{"formula": "BaSrAgAs", "sg": "F-43m", "xc": "DFT-PBEsol", "remark": "doubtful: the gap is so narrow that the bands may be crossed or inverted", "calculated band-gap energy [eV]": 0.09}
{"formula": "CuMnO2", "sg": "P-1", "xc": "vdW-DF2", "calculated band-gap energy [eV]": 0.68}
{"formula": "Fe2Pt7", "sg": "P-31m", "xc": "PBEsol+DMFT", "maximum dynamically screened moment of a d shell in the paramagnetic state [μ_B]": 2.822, "maximum equal-time d-shell moment [μ_B]": 2.977}
{"formula": "NbWOs6", "sg": "P-3m1", "xc": "DFT (r2SCAN)", "DOS near EF (about ±0.4 eV) [states/eV per atom]": 0.881}
{"formula": "Ta3MoCo2Cu2", "sg": "P4mm", "xc": "DFT (r2SCAN)", "magnetization M [μB/atom]": 0.27}
{"formula": "sulfuryl chloride", "sg": "Fdd2", "xc": "HLE17", "calculated band-gap energy [eV]": 4.47}
{"formula": "ZrPd2Sb", "sg": "P63/mmc", "xc": "PET-OMat-S (machine-learned potential)", "B0 [GPa]": 136}
{"formula": "CrVNbN3", "sg": "I4mm", "xc": "SevenNet-0 (machine-learned potential)", "remark": "doubtful: it relaxed to a cell whose proportions differ from the given one's by over 8%", "volume [Å^3/atom]": 9.8}